Relaxed structures from a DFT study of NH2 adsorbed on Ir(211) precovered with 1.6 acac per nm²

They can include metastable forms and reference structures, such as a clean host or a free molecule. Learned potentials proposed many of the starting structures, and made any amorphous part.

A slab (C15H23Ir120NO6), relaxed in rev-vdW-DF2 with the first 60 atoms held:
165
Lattice="13.643 0 0 -2.7286 13.3674 0 0 0 27.5" pbc="T T F"
Ir 6.822 0 6
Ir -0.273 1.337 6
Ir 6.276 2.674 6
Ir -0.819 4.01 6
Ir 5.73 5.347 6
Ir -1.364 6.684 6
Ir 5.184 8.02 6
Ir -1.91 9.357 6
Ir 4.639 10.694 6
Ir -2.456 12.031 6
Ir 2.183 0.446 6.788
Ir 8.732 1.782 6.788
Ir 1.637 3.119 6.788
Ir 8.186 4.456 6.788
Ir 1.091 5.792 6.788
Ir 7.64 7.129 6.788
Ir 0.546 8.466 6.788
Ir 7.094 9.803 6.788
Ir 0 11.139 6.788
Ir 6.549 12.476 6.788
Ir 11.187 0.891 7.575
Ir 4.093 2.228 7.575
Ir 10.642 3.565 7.575
Ir 3.547 4.901 7.575
Ir 10.096 6.238 7.575
Ir 3.002 7.575 7.575
Ir 9.55 8.912 7.575
Ir 2.456 10.248 7.575
Ir 9.004 11.585 7.575
Ir 1.91 12.922 7.575
Ir 0 0 8.363
Ir 6.549 1.337 8.363
Ir -0.546 2.674 8.363
Ir 6.003 4.01 8.363
Ir -1.091 5.347 8.363
Ir 5.457 6.684 8.363
Ir -1.637 8.02 8.363
Ir 4.912 9.357 8.363
Ir -2.183 10.694 8.363
Ir 4.366 12.031 8.363
Ir 9.004 0.446 9.151
Ir 1.91 1.782 9.151
Ir 8.459 3.119 9.151
Ir 1.364 4.456 9.151
Ir 7.913 5.792 9.151
Ir 0.819 7.129 9.151
Ir 7.367 8.466 9.151
Ir 0.273 9.803 9.151
Ir 6.822 11.139 9.151
Ir -0.273 12.476 9.151
Ir 4.366 0.891 9.938
Ir 10.914 2.228 9.938
Ir 3.82 3.565 9.938
Ir 10.369 4.901 9.938
Ir 3.274 6.238 9.938
Ir 9.823 7.575 9.938
Ir 2.729 8.912 9.938
Ir 9.277 10.248 9.938
Ir 2.183 11.585 9.938
Ir 8.732 12.922 9.938
Ir 13.343 1.334 10.712
Ir 6.24 2.663 10.72
Ir 12.8 4.012 10.72
Ir 5.702 5.346 10.713
Ir 12.245 6.676 10.72
Ir 5.154 8.017 10.716
Ir 11.705 9.355 10.715
Ir 4.61 10.689 10.717
Ir 11.155 12.023 10.716
Ir 4.067 13.365 10.717
Ir 0.514 8.461 11.448
Ir 6.524 12.471 11.449
Ir 2.153 0.443 11.459
Ir 8.702 1.78 11.457
Ir 1.621 3.115 11.452
Ir 8.153 4.446 11.46
Ir 1.066 5.793 11.462
Ir 7.619 7.122 11.456
Ir 7.06 9.803 11.464
Ir -0.028 11.137 11.457
Ir 11.191 0.885 12.265
Ir 4.097 2.225 12.349
Ir 10.652 3.572 12.299
Ir 3.557 4.906 12.278
Ir 10.11 6.218 12.321
Ir 3.006 7.579 12.329
Ir 9.554 8.908 12.264
Ir 2.458 10.245 12.265
Ir 9.015 11.598 12.32
Ir 1.918 12.926 12.299
Ir 13.636 0.003 13.106
Ir 6.566 1.333 13.15
Ir -0.532 2.672 13.11
Ir 5.992 4.011 13.083
Ir -1.071 5.352 13.143
Ir 5.472 6.68 13.117
Ir 12.005 8.014 13.125
Ir 4.919 9.361 13.124
Ir -2.17 10.698 13.137
Ir 4.377 12.023 13.112
Ir 1.34 4.439 13.744
Ir 8.963 0.423 13.761
Ir 1.905 1.784 13.778
Ir 8.405 3.131 13.767
Ir 7.896 5.795 13.777
Ir 0.794 7.153 13.781
Ir 7.311 8.453 13.772
Ir 0.229 9.779 13.761
Ir 6.832 11.15 13.789
Ir -0.334 12.492 13.767
Ir 10.836 2.205 14.529
Ir 9.734 7.569 14.546
Ir 9.204 10.211 14.55
Ir 2.091 11.557 14.536
Ir 4.313 0.855 14.56
Ir 10.301 4.891 14.561
Ir 3.202 6.237 14.577
Ir 2.633 8.916 14.573
Ir 8.649 12.914 14.582
Ir 3.725 3.537 14.656
O 5.354 4.108 16.01
N 9.851 8.965 16.094
H 0.168 2.121 16.292
H 5.03 11.423 16.331
O 11.873 0.281 16.398
C 11.721 1.635 16.389
O 2.709 4.014 16.404
H 10.792 9.155 16.448
O 3.074 9.613 16.425
C 2.937 10.971 16.41
C 5.271 5.254 16.537
C 4.059 6.047 16.532
O 4.23 0.534 16.628
C 10.329 2.136 16.58
O 10.228 4.547 16.644
C 2.762 5.351 16.553
C 1.551 11.49 16.584
H 12.775 3.48 16.804
H 4.011 12.803 16.83
H 9.638 1.341 16.889
C 12.923 2.394 16.882
H 7.378 5.225 16.941
H 0.664 5.671 16.872
H 9.197 8.844 16.87
H 0.844 10.704 16.88
C 4.144 11.716 16.915
H 6.613 6.849 16.989
H 4.115 7.018 17.034
C 10.038 3.425 17.198
C 6.483 5.785 17.242
C 1.254 12.788 17.18
C 1.621 5.932 17.347
H 1.702 7.025 17.414
H 13.115 2.124 17.936
H 4.319 11.446 17.972
H 6.342 5.712 18.334
H -0.527 12.615 18.317
H 1.634 5.5 18.364
H 8.379 3.07 18.483
C 0.542 12.832 18.498
C 9.42 3.43 18.565
H 3.344 0.468 18.936
H 9.411 4.445 18.981
H 9.946 2.741 19.241
H 0.921 12.07 19.192

A slab (C15H23Ir120NO6), relaxed in rev-vdW-DF2 with the first 60 atoms held:
165
Lattice="13.643 0 0 -2.7286 13.3674 0 0 0 27.5" pbc="T T F"
Ir 6.822 0 6
Ir -0.273 1.337 6
Ir 6.276 2.674 6
Ir -0.819 4.01 6
Ir 5.73 5.347 6
Ir -1.364 6.684 6
Ir 5.184 8.02 6
Ir -1.91 9.357 6
Ir 4.639 10.694 6
Ir -2.456 12.031 6
Ir 2.183 0.446 6.788
Ir 8.732 1.782 6.788
Ir 1.637 3.119 6.788
Ir 8.186 4.456 6.788
Ir 1.091 5.792 6.788
Ir 7.64 7.129 6.788
Ir 0.546 8.466 6.788
Ir 7.094 9.803 6.788
Ir 0 11.139 6.788
Ir 6.549 12.476 6.788
Ir 11.187 0.891 7.575
Ir 4.093 2.228 7.575
Ir 10.642 3.565 7.575
Ir 3.547 4.901 7.575
Ir 10.096 6.238 7.575
Ir 3.002 7.575 7.575
Ir 9.55 8.912 7.575
Ir 2.456 10.248 7.575
Ir 9.004 11.585 7.575
Ir 1.91 12.922 7.575
Ir 0 0 8.363
Ir 6.549 1.337 8.363
Ir -0.546 2.674 8.363
Ir 6.003 4.01 8.363
Ir -1.091 5.347 8.363
Ir 5.457 6.684 8.363
Ir -1.637 8.02 8.363
Ir 4.912 9.357 8.363
Ir -2.183 10.694 8.363
Ir 4.366 12.031 8.363
Ir 9.004 0.446 9.151
Ir 1.91 1.782 9.151
Ir 8.459 3.119 9.151
Ir 1.364 4.456 9.151
Ir 7.913 5.792 9.151
Ir 0.819 7.129 9.151
Ir 7.367 8.466 9.151
Ir 0.273 9.803 9.151
Ir 6.822 11.139 9.151
Ir -0.273 12.476 9.151
Ir 4.366 0.891 9.938
Ir 10.914 2.228 9.938
Ir 3.82 3.565 9.938
Ir 10.369 4.901 9.938
Ir 3.274 6.238 9.938
Ir 9.823 7.575 9.938
Ir 2.729 8.912 9.938
Ir 9.277 10.248 9.938
Ir 2.183 11.585 9.938
Ir 8.732 12.922 9.938
Ir 6.794 0.001 10.714
Ir 13.342 1.332 10.713
Ir 6.245 2.667 10.72
Ir 12.802 4.011 10.709
Ir 5.707 5.343 10.711
Ir 12.245 6.675 10.718
Ir 5.154 8.014 10.72
Ir 11.703 9.356 10.722
Ir 4.615 10.688 10.71
Ir 11.158 12.023 10.721
Ir 8.706 1.774 11.448
Ir 6.527 12.465 11.447
Ir 2.153 0.44 11.459
Ir 1.618 3.113 11.456
Ir 8.161 4.453 11.453
Ir 1.056 5.792 11.469
Ir 7.607 7.134 11.484
Ir 0.508 8.46 11.459
Ir 7.07 9.792 11.486
Ir -0.023 11.138 11.454
Ir 11.188 0.878 12.294
Ir 4.111 2.211 12.325
Ir 10.65 3.562 12.264
Ir 3.552 4.9 12.262
Ir 10.109 6.227 12.321
Ir 3.014 7.592 12.324
Ir 9.545 8.91 12.291
Ir 2.459 10.244 12.266
Ir 9.011 11.595 12.345
Ir 1.915 12.933 12.297
Ir 0.002 0.008 13.111
Ir 6.568 1.338 13.144
Ir -0.523 2.681 13.1
Ir 6.01 4.017 13.13
Ir 12.548 5.351 13.138
Ir 5.462 6.671 13.106
Ir -1.633 8.012 13.119
Ir 4.917 9.364 13.106
Ir -2.164 10.697 13.138
Ir 4.362 12.036 13.109
Ir 8.414 3.113 13.749
Ir 8.963 0.425 13.761
Ir 1.893 1.79 13.78
Ir 1.312 4.445 13.772
Ir 7.924 5.774 13.778
Ir 0.831 7.142 13.793
Ir 7.339 8.453 13.835
Ir 0.233 9.783 13.765
Ir 6.768 11.173 13.769
Ir -0.329 12.489 13.767
Ir 10.863 2.238 14.512
Ir 3.74 3.565 14.549
Ir 9.792 7.556 14.55
Ir 2.096 11.563 14.529
Ir 4.299 0.884 14.562
Ir 10.29 4.854 14.592
Ir 3.199 6.205 14.553
Ir 2.656 8.906 14.587
Ir 9.196 10.233 14.589
Ir 8.695 12.941 14.58
O 6.798 8.425 15.915
N 3.865 4.966 16.091
H 0.524 1.376 16.343
H 5.062 11.558 16.293
H 4.809 5.165 16.435
O 3.174 9.673 16.394
C 2.987 11.023 16.385
C 11.67 2.276 16.478
C 10.338 2.858 16.545
H 12.503 2.986 16.535
O 10.29 4.228 16.513
O 9.897 7.993 16.494
C 9.818 9.344 16.532
H -2.531 12.999 16.502
O 4.198 0.537 16.637
C 12.068 0.867 16.554
H -1.725 9.77 16.575
C 8.499 10.001 16.587
C 1.585 11.493 16.583
O 8.502 13.227 16.666
C -0.113 0.628 16.84
H 8.223 2.555 16.759
C 7.285 9.196 16.774
H 3.994 12.898 16.785
H 3.218 4.841 16.873
H 0.913 10.684 16.897
C 4.167 11.817 16.88
H 9.223 1.112 17.142
C 9.161 2.205 17.216
C 11.017 9.998 17.167
H 8.498 10.939 17.153
H 10.889 11.085 17.233
C 1.266 12.782 17.187
H 0.039 0.712 17.932
H 4.354 11.568 17.94
H 5.559 8.895 18.009
C 6.591 9.257 18.101
H 11.154 9.581 18.18
H 9.158 2.499 18.281
H -0.413 12.381 18.433
H 6.609 10.28 18.502
C 0.608 12.789 18.536
H 7.144 8.618 18.811
H 3.273 0.443 18.928
H 1.143 12.136 19.242

A slab (C15H23Ir120NO6), relaxed in rev-vdW-DF2 with the first 60 atoms held:
165
Lattice="13.643 0 0 -2.7286 13.3674 0 0 0 27.5" pbc="T T F"
Ir 6.822 0 6
Ir -0.273 1.337 6
Ir 6.276 2.674 6
Ir -0.819 4.01 6
Ir 5.73 5.347 6
Ir -1.364 6.684 6
Ir 5.184 8.02 6
Ir -1.91 9.357 6
Ir 4.639 10.694 6
Ir -2.456 12.031 6
Ir 2.183 0.446 6.788
Ir 8.732 1.782 6.788
Ir 1.637 3.119 6.788
Ir 8.186 4.456 6.788
Ir 1.091 5.792 6.788
Ir 7.64 7.129 6.788
Ir 0.546 8.466 6.788
Ir 7.094 9.803 6.788
Ir 0 11.139 6.788
Ir 6.549 12.476 6.788
Ir 11.187 0.891 7.575
Ir 4.093 2.228 7.575
Ir 10.642 3.565 7.575
Ir 3.547 4.901 7.575
Ir 10.096 6.238 7.575
Ir 3.002 7.575 7.575
Ir 9.55 8.912 7.575
Ir 2.456 10.248 7.575
Ir 9.004 11.585 7.575
Ir 1.91 12.922 7.575
Ir 0 0 8.363
Ir 6.549 1.337 8.363
Ir -0.546 2.674 8.363
Ir 6.003 4.01 8.363
Ir -1.091 5.347 8.363
Ir 5.457 6.684 8.363
Ir -1.637 8.02 8.363
Ir 4.912 9.357 8.363
Ir -2.183 10.694 8.363
Ir 4.366 12.031 8.363
Ir 9.004 0.446 9.151
Ir 1.91 1.782 9.151
Ir 8.459 3.119 9.151
Ir 1.364 4.456 9.151
Ir 7.913 5.792 9.151
Ir 0.819 7.129 9.151
Ir 7.367 8.466 9.151
Ir 0.273 9.803 9.151
Ir 6.822 11.139 9.151
Ir -0.273 12.476 9.151
Ir 4.366 0.891 9.938
Ir 10.914 2.228 9.938
Ir 3.82 3.565 9.938
Ir 10.369 4.901 9.938
Ir 3.274 6.238 9.938
Ir 9.823 7.575 9.938
Ir 2.729 8.912 9.938
Ir 9.277 10.248 9.938
Ir 2.183 11.585 9.938
Ir 8.732 12.922 9.938
Ir 13.342 1.335 10.713
Ir 6.249 2.67 10.716
Ir 12.797 4.009 10.716
Ir 5.702 5.345 10.715
Ir 12.246 6.678 10.719
Ir 5.149 8.012 10.72
Ir 11.709 9.355 10.718
Ir 4.611 10.69 10.714
Ir 11.154 12.022 10.716
Ir 4.062 13.363 10.717
Ir 6.525 12.471 11.45
Ir 2.148 0.441 11.451
Ir 8.701 1.781 11.459
Ir 1.615 3.119 11.451
Ir 8.162 4.452 11.453
Ir 1.065 5.79 11.458
Ir 7.609 7.12 11.46
Ir 0.522 8.46 11.459
Ir 7.061 9.798 11.464
Ir -0.024 11.138 11.462
Ir 11.191 0.886 12.267
Ir 4.095 2.224 12.264
Ir 10.646 3.573 12.3
Ir 3.553 4.905 12.299
Ir 10.109 6.218 12.323
Ir 9.558 8.907 12.262
Ir 2.466 10.252 12.277
Ir 9.019 11.597 12.318
Ir 1.916 12.926 12.327
Ir 3.007 7.572 12.353
Ir 6.561 1.334 13.128
Ir -0.531 2.676 13.12
Ir 6.003 4.017 13.11
Ir 12.549 5.347 13.125
Ir 5.468 6.681 13.147
Ir -1.627 8.017 13.127
Ir 4.913 9.359 13.09
Ir -2.168 10.702 13.132
Ir 4.383 12.022 13.108
Ir -2.727 13.365 13.113
Ir 0.25 9.792 13.748
Ir 8.964 0.425 13.763
Ir 1.87 1.762 13.759
Ir 8.403 3.131 13.768
Ir 1.302 4.467 13.764
Ir 7.888 5.792 13.78
Ir 0.81 7.128 13.781
Ir 7.316 8.456 13.77
Ir 6.836 11.151 13.784
Ir -0.295 12.497 13.781
Ir 10.834 2.206 14.533
Ir 3.73 3.537 14.54
Ir 9.738 7.569 14.545
Ir 9.204 10.21 14.55
Ir 4.273 0.894 14.571
Ir 10.296 4.894 14.563
Ir 3.214 6.198 14.562
Ir 2.12 11.587 14.576
Ir 8.648 12.913 14.58
Ir 2.63 8.887 14.654
O 4.241 9.411 16.016
N 9.844 8.961 16.096
H 0.149 2.061 16.283
H 6.686 3.391 16.304
O 11.84 0.268 16.412
O 4.73 1.589 16.422
C 11.703 1.623 16.396
C 4.594 2.947 16.405
O 1.603 9.384 16.398
H 10.784 9.147 16.458
C 1.684 10.718 16.548
C 3 11.387 16.522
H 6.002 11.61 16.523
C 10.322 2.151 16.582
C 3.213 3.472 16.591
O 10.252 4.561 16.642
O 3.15 5.882 16.63
C 4.182 10.552 16.56
H 12.793 3.453 16.792
H 5.683 4.778 16.812
H 9.614 1.371 16.892
C 12.919 2.365 16.882
H 2.508 2.689 16.901
C 5.807 3.689 16.898
H 9.186 8.827 16.865
H -0.403 11.079 16.894
H 3.073 12.354 17.027
C 10.065 3.446 17.208
C 2.938 4.772 17.198
C 5.412 11.029 17.263
C 0.565 11.321 17.358
H 0.667 12.412 17.422
H 6.029 10.177 17.575
H 13.109 2.095 17.938
H 5.985 3.421 17.956
H 5.18 11.688 18.11
H 0.582 10.89 18.374
H 1.251 4.505 18.461
H 8.488 3.044 18.58
C 9.507 3.466 18.6
C 2.308 4.812 18.558
H 9.462 4.491 18.984
H 2.338 5.83 18.962
H 2.789 4.101 19.245
H 10.103 2.829 19.271

A slab (C15H23Ir120NO6), relaxed in rev-vdW-DF2 with the first 60 atoms held:
165
Lattice="13.643 0 0 -2.7286 13.3674 0 0 0 27.5" pbc="T T F"
Ir 6.822 0 6
Ir -0.273 1.337 6
Ir 6.276 2.674 6
Ir -0.819 4.01 6
Ir 5.73 5.347 6
Ir -1.364 6.684 6
Ir 5.184 8.02 6
Ir -1.91 9.357 6
Ir 4.639 10.694 6
Ir -2.456 12.031 6
Ir 2.183 0.446 6.788
Ir 8.732 1.782 6.788
Ir 1.637 3.119 6.788
Ir 8.186 4.456 6.788
Ir 1.091 5.792 6.788
Ir 7.64 7.129 6.788
Ir 0.546 8.466 6.788
Ir 7.094 9.803 6.788
Ir 0 11.139 6.788
Ir 6.549 12.476 6.788
Ir 11.187 0.891 7.575
Ir 4.093 2.228 7.575
Ir 10.642 3.565 7.575
Ir 3.547 4.901 7.575
Ir 10.096 6.238 7.575
Ir 3.002 7.575 7.575
Ir 9.55 8.912 7.575
Ir 2.456 10.248 7.575
Ir 9.004 11.585 7.575
Ir 1.91 12.922 7.575
Ir 0 0 8.363
Ir 6.549 1.337 8.363
Ir -0.546 2.674 8.363
Ir 6.003 4.01 8.363
Ir -1.091 5.347 8.363
Ir 5.457 6.684 8.363
Ir -1.637 8.02 8.363
Ir 4.912 9.357 8.363
Ir -2.183 10.694 8.363
Ir 4.366 12.031 8.363
Ir 9.004 0.446 9.151
Ir 1.91 1.782 9.151
Ir 8.459 3.119 9.151
Ir 1.364 4.456 9.151
Ir 7.913 5.792 9.151
Ir 0.819 7.129 9.151
Ir 7.367 8.466 9.151
Ir 0.273 9.803 9.151
Ir 6.822 11.139 9.151
Ir -0.273 12.476 9.151
Ir 4.366 0.891 9.938
Ir 10.914 2.228 9.938
Ir 3.82 3.565 9.938
Ir 10.369 4.901 9.938
Ir 3.274 6.238 9.938
Ir 9.823 7.575 9.938
Ir 2.729 8.912 9.938
Ir 9.277 10.248 9.938
Ir 2.183 11.585 9.938
Ir 8.732 12.922 9.938
Ir 6.797 -0.001 10.711
Ir 13.347 1.333 10.709
Ir 6.243 2.667 10.717
Ir 12.802 4.009 10.718
Ir 5.699 5.345 10.72
Ir 12.247 6.677 10.716
Ir 5.157 8.013 10.722
Ir 11.706 9.353 10.713
Ir 4.612 10.685 10.714
Ir 11.156 12.024 10.715
Ir -0.025 11.13 11.446
Ir 2.158 0.443 11.454
Ir 8.697 1.773 11.463
Ir 1.615 3.127 11.48
Ir 8.15 4.45 11.463
Ir 1.062 5.781 11.492
Ir 7.616 7.121 11.459
Ir 0.519 8.455 11.454
Ir 7.064 9.801 11.461
Ir 6.526 12.472 11.453
Ir 11.188 0.886 12.276
Ir 4.108 2.219 12.322
Ir 10.644 3.569 12.269
Ir 3.544 4.904 12.292
Ir 10.111 6.226 12.327
Ir 3.007 7.589 12.345
Ir 9.554 8.912 12.266
Ir 2.458 10.239 12.294
Ir 9.017 11.605 12.323
Ir 1.92 12.921 12.264
Ir 0.013 0.011 13.117
Ir 6.552 1.335 13.146
Ir -0.533 2.665 13.086
Ir 6 4.019 13.12
Ir 12.546 5.349 13.121
Ir 5.478 6.682 13.138
Ir 12 8.026 13.128
Ir 4.929 9.363 13.123
Ir -2.172 10.7 13.131
Ir 4.388 12.036 13.096
Ir -0.319 12.469 13.749
Ir 8.984 0.435 13.775
Ir 1.918 1.764 13.775
Ir 8.409 3.118 13.765
Ir 1.345 4.445 13.835
Ir 7.915 5.785 13.788
Ir 0.764 7.162 13.772
Ir 7.316 8.457 13.77
Ir 0.23 9.79 13.765
Ir 6.813 11.144 13.78
Ir 10.877 2.229 14.53
Ir 3.791 3.547 14.549
Ir 9.198 10.217 14.548
Ir 2.129 11.599 14.512
Ir 4.286 0.845 14.59
Ir 10.292 4.879 14.593
Ir 3.203 6.234 14.585
Ir 9.735 7.576 14.555
Ir 2.693 8.937 14.578
Ir 8.658 12.911 14.567
O 0.792 4.499 15.938
N 9.838 8.977 16.1
C 11.969 2.404 16.323
H 12.719 3.204 16.31
H 5.429 10.668 16.352
O 4.306 0.226 16.516
C 10.589 2.906 16.545
O 3.765 3.92 16.511
O 10.452 4.265 16.52
C 3.783 5.268 16.545
H 10.776 9.169 16.462
C 2.942 11.626 16.474
C 1.617 12.223 16.546
H 3.785 12.324 16.531
O 9.315 13.361 16.518
H 5.915 5.525 16.573
C 2.529 6.029 16.609
H 5.064 8.935 16.561
C 3.32 10.209 16.556
C 1.224 5.386 16.722
O 2.462 9.218 16.661
C 12.497 1.141 16.824
H -0.499 11.935 16.761
H 9.181 8.838 16.87
C 4.772 9.947 16.864
H 0.944 1.375 17.009
H 8.564 2.431 17.059
C 5.036 5.846 17.152
H 5.005 6.941 17.18
H 2.605 6.973 17.16
H 0.491 10.488 17.155
C 0.436 11.582 17.222
H 9.723 1.106 17.372
C 9.581 2.194 17.405
C 0.08 1.188 17.68
H 0.171 6.917 17.741
H -0.654 5.323 17.77
C 0.318 5.827 17.832
H 4.918 10.061 17.954
H 0.24 0.228 18.185
H 5.141 5.457 18.18
H 0.435 11.883 18.285
H 0.047 2.017 18.401
H 9.679 2.545 18.448
H 0.79 5.651 18.811
